First-principles data

Compound & Space group & Case & Theory & EA [eV] \\
\hline
NaAuSe2 & P21/c & (100) surface, 13.6 Å film & HSE12s+SOC & 4.3 \\